Calculated properties

CsKPdI2Cl2 in P2/m; TM (remark: doubtful: the cell and its end members may not have kept one structure); E_mix (ref. CsKPdCl4 and CsKPdI4, both Pmmm) -4.706 meV/atom